## TiSi2(111) surface (Fddd), outer planes as cut: Si/Ti/Ti/Si at depths of 0.0/0.3/1.3/1.6 Å, axes: 4.8 × 8.3 × 8.5 Å
RPBE//rev-vdW-DF2 results
remark: not checked against measurements
work function: 4.0 eV
measured: TiSi2 (Fddd): work function = 4 eV